First-principles data

We ran LAK on r2SCAN geometries on an O atom (bonded to 2 In, 1 Ga and 1 Zn; 2.57 Å from the defect) at an O vacancy (charge +2; the missing O was bonded to 2 In and 1 Zn; nearest metals Zn at 2.0 Å, In at 2.0 Å, In at 2.6 Å, Ga at 3.1 Å and Ga at 3.2 Å) in amorphous InGaZnO4 (cooled at 270 K/ps) (remark: such values missed their lab check; a learned potential made the glass) and found that its oxygen-17 quadrupolar coupling C_Q is 3.40 MHz.